First-principles data

Within PET-MAD-S 1.6 (machine-learned potential), a neutral F vacancy (site 2 of 2) in CsPd2F5 (C2/c) (32-atom simulation cell, with respect to the elemental phases) is found to have a formation energy of 2.5 eV.